When the reaction Ru(cymene)(chd)(g) + CH3OH(g) + 33/2 O2(g) → Ru(s) + 17 CO2(g) + 13 H2(g) (chd: 1,3-cyclohexadiene, cymene: p-cymene) is calculated with rev-vdW-DF2 (remark: this method missed its lab check, putting depositions too far uphill), the electronic energy of reaction is -63.37 eV, the thermodynamic driving force as ΔG of reaction at 200 °C, each gas at 1 bar is -71.61 eV, the thermodynamic driving force as ΔG of reaction at 300 °C, each gas at 1 bar is -72.91 eV and the thermodynamic driving force as ΔG of reaction at 400 °C, each gas at 1 bar is -74.26 eV.